## gas-phase ion-pair formation e⁻ + AsCl2(SMe) → AsCl2⁻ + SMe⁺ (rearranged) + e⁻
B2GP-PLYP-D3(BJ)//ωB97X-D3(BJ) results
remark: not checked against measurements; a ground state's spin is unsure
reaction threshold energy from thermochemistry at 0 K: 8.68 eV